DFT results

Compound; Symmetry; Case; Functional; Theoretical band gap [eV]
monoclinic Y4ScAlN6; C2/m; -; PBE0+SOC; 2.01
tetragonal Fe2AlGe; P4/mmm; -; r2SCAN+SOC; 0.00
HgZn2Te3; P3m1; +2.4% shear strain between [1-100] and [11-20]; DD-PBE0; 0.71
HfIr3; Pm-3m; +0.75% shear strain between [001] and [110]; TPSS; 0.00